Simulation summary

compound, space group, case, method, remark, result
IrSbP, #14, +3% isotropic strain within the (001) plane, r2SCAN+SOC, -, strain energy 36.89 meV/atom; average in-plane stress (tensile positive) 9.941 GPa
ZnIn2Se4, #111, -2% isotropic strain within the (001) plane, r²SCAN, -, strain energy 3.866 meV/atom; average in-plane stress (tensile positive) -1.160 GPa
Pb3Sn2S4Se, R3m, "+1.6% biaxial strain in the (0001) plane, other dimensions held", LDA, -, strain energy 5.200 meV/atom; average in-plane stress (tensile positive) 2.030 GPa
cubic perovskite CsYbCl3, Pm-3m, +2.4% uniaxial strain along [110], SG4, 4f levels left out, strain energy 1.750 meV/atom; axial stress under uniaxial loading (tensile positive) 0.823 GPa
InS, #58, -4.5% isotropic strain within the (010) plane, LDA, doubtful: it relaxed to a cell whose proportions differ from the given one's by over 8%, strain energy 18.68 meV/atom; average in-plane stress (tensile positive) -2.930 GPa
BeO, #136, "ε_biax = +2.4% in the (100) plane, all other strains zero", r²SCAN, -, strain energy 12.24 meV/atom; average in-plane stress (tensile positive) 11.49 GPa
MgAg2SnS4, #111, -1% isotropic strain within the (001) plane, SOGGA, -, strain energy 0.707 meV/atom; average in-plane stress (tensile positive) -0.480 GPa
B2PAs, #122, "-4.5% [110] uniaxial strain, lateral dimensions fixed", PBEsol+D3, -, strain energy 32.65 meV/atom; axial stress under uniaxial loading (tensile positive) -19.10 GPa